DFT results

HISS predicts that a near-interface N dangling bond back-bonded to three Ga for Si3N4 on polar GaN faces (1.0 Å into the GaN from interface 2, the N face, (000-1), of GaN against Si3N4, total charge 0, reaction: among the atoms of N• + H2, a step that breaks N-Si and forms N-H and Si-N) (remark: one path at one site in one model; a more direct path may be much lower; the dangling bond's spin starts on another atom; not checked against measurements) has a ΔETS vs. DB⁰ + H2(g) of 0.71 eV.

HSE06 gives a Ge•(Si₂Ge) dangling bond near the relaxed Si0.75Ge0.25(001)/SiO2 boundary (1.4 Å into the Si0.75Ge0.25 from interface 1, total charge 0, reaction: Ge• + H2 → Ge-H + H) (remark: one path at one site in one model; the released atom ends up bonded, not free; an end point may not be fully relaxed; this method missed its lab check) a ΔETS vs. DB⁰ + H2(g) of 1.64 eV, a ΔEFS vs. DB⁰ + H2(g) of 0.73 eV and a reaction energy at infinite separation of reactants and products of 1.50 eV.

r2SCAN predicts that an N dangling bond (backed by two Si and one Ga) near the interface of Si3N4 on the polar faces of Al0.25Ga0.75N (1.1 Å into the amorphous Si3N4 from interface 1, the metal face, (0001), of Al0.25Ga0.75N against Si3N4, total charge 0, reaction: N• + H2 → N-H + H) (remark: one path at one site in one model; the released atom ends up bonded, not free; more than one step, with one saddle converged; not checked against measurements) has a ΔETS vs. DB⁰ + H2(g) of 2.01 eV.

LC-ωPBE gives a twofold-coordinated N with a dangling bond (bonded to two Si) near the Si3N4/Si(001) interface (4.4 Å into the amorphous Si3N4 from interface 1, total charge 0, reaction: N• + H2 → N-H + H) (remark: one path at one site in one model; not checked against measurements) a ΔETS vs. DB⁰ + H2(g) of 0.71 eV and a reaction energy at infinite separation of reactants and products of -0.27 eV.

RPBE predicts that the •Si≡C3 defect near the SiO2/4H-SiC(1-100) interface (0.3 Å into the 4H-SiC from interface 2, total charge 0, reaction: Si• + H2 → Si-H + H) (remark: one path at one site in one model; a doubtful saddle; no saddle lies above both ends; the same calculation in HSE06 missed its lab check) has a ΔETS vs. DB⁰ + H2(g) of 1.33 eV.

HISS gives a near-interface Si dangling bond with three Si back-bonds at HfSiO4/Si(001) (0.5 Å into the Si from interface 2, the lower (001) face of Si against HfSiO4, total charge 0, reaction: Si• + H2 → Si-H + H) (remark: one path at one site in one model; the released atom ends up bonded, not free; an end point may not be fully relaxed; more than one step, with one saddle converged; the same calculation in HSE06 missed its lab check) a ΔETS vs. DB⁰ + H2(g) of 1.18 eV.

RPBE predicts that an O_3≡Si• defect near the SiO2/Si(001) interface (model 2) (2.6 Å into the amorphous SiO2 from interface 1, total charge 0, reaction: Si• + H2 → Si-H + H) (remark: one path at one site in one model; the same calculation in HSE06 missed its lab check) has a ΔETS vs. DB⁰ + H2(g) of 1.04 eV and a reaction energy at infinite separation of reactants and products of 0.54 eV.

RPBE gives a Ge•(Si₂Ge) dangling bond near the relaxed Si0.5Ge0.5(001)/SiO2 boundary (0.5 Å into the Si0.5Ge0.5 from interface 2, total charge 0, reaction: Ge• + H2 → Ge-H + H) (remark: one path at one site in one model; the released atom ends up bonded, not free; the same calculation in HSE06 missed its lab check) a ΔETS vs. DB⁰ + H2(g) of 1.20 eV, a ΔEFS vs. DB⁰ + H2(g) of 0.45 eV and a reaction energy at infinite separation of reactants and products of 1.50 eV.

r2SCAN gives an N DB with three Ga back bonds near the Al2O3/(0001) GaN interface (1.0 Å into the GaN from interface 2, the N face, (000-1), of GaN against Al2O3, total charge 0, reaction: N• + H2 → N-H + H) (remark: one path at one site in one model; not checked against measurements) a ΔETS vs. DB⁰ + H2(g) of 0.48 eV, a ΔEFS vs. DB⁰ + H2(g) of -0.01 eV and a reaction energy at infinite separation of reactants and products of -0.08 eV.

r²SCAN+rVV10 gives a Si dangling bond (backed by three Si, a centre of the Pb family) near the interface of Si2N2O on Si(001) (0.8 Å into the Si from interface 1, total charge 0, reaction: Si• + H2 → Si-H + H) (remark: one path at one site in one model; the released atom ends up bonded, not free; an end point may not be fully relaxed; more than one step, with one saddle converged; the same calculation in HSE06 missed its lab check) a ΔETS vs. DB⁰ + H2(g) of 1.22 eV.

r2SCAN gives a Ge dangling bond with two Ge and one Si back-bond near the SiO2/Si0.25Ge0.75(001) interface, the Si0.25Ge0.75 relaxed (0.5 Å into the Si0.25Ge0.75 from interface 2, total charge 0, reaction: Ge• + H2 → Ge-H + H) (remark: one path at one site in one model; the released atom ends up bonded, not free; more than one step, with one saddle converged; the same calculation in HSE06 missed its lab check) a ΔETS vs. DB⁰ + H2(g) of 1.42 eV.

HSE06 predicts that a near-interface N dangling bond back-bonded to three Ga for SiO2 on polar GaN faces (0.8 Å into the GaN from interface 2, the N face, (000-1), of GaN against SiO2, total charge 0, reaction: N• + H2 → N-H + H) (remark: one path at one site in one model; a higher saddle may be missing; not checked against measurements) has a ΔETS vs. DB⁰ + H2(g) of 0.66 eV.

HISS predicts that an N DB with three Ga back bonds near the Al2SiO5/(0001) GaN interface (1.1 Å into the GaN from interface 2, the N face, (000-1), of GaN against Al2SiO5, total charge 0, reaction: among the atoms of N• + H2, a step that breaks N-H and forms N-H) (remark: one path at one site in one model; a more direct path may be much lower; the dangling bond's spin starts on another atom; not checked against measurements) has a ΔETS vs. DB⁰ + H2(g) of 0.86 eV.

HISS gives Ge_db (back-bonded to three O) near the interface of a nitrided GeO2 film on a Ge(001) substrate (5.1 Å into the amorphous GeO2 from interface 1, total charge 0, reaction: Ge• + H2 → Ge-H + H) (remark: one path at one site in one model; a doubtful saddle; no saddle lies above both ends; not checked against measurements) a ΔETS vs. DB⁰ + H2(g) of 0.91 eV.

HISS gives a Si dangling bond (backed by two Si and one O) near the interface of HfO2 on Si(001) (0.4 Å into the Si from interface 1, the upper (001) face of Si against HfO2, total charge 0, reaction: Si• + H2 → Si-H + H) (remark: one path at one site in one model; the released atom ends up bonded, not free; an end point may not be fully relaxed; more than one step, with one saddle converged; the same calculation in HSE06 missed its lab check) a ΔETS vs. DB⁰ + H2(g) of 0.95 eV.

HISS predicts that a Ga dangling bond (backed by three N) near the interface of HfO2 on GaN(0001) (0.7 Å into the GaN from interface 1, the Ga face, (0001), of GaN against HfO2, total charge 0, reaction: Ga• + H2 → Ga-H + H) (remark: one path at one site in one model; the released atom ends up bonded, not free; a doubtful saddle; no saddle lies above both ends; not checked against measurements) has a ΔETS vs. DB⁰ + H2(g) of 1.09 eV.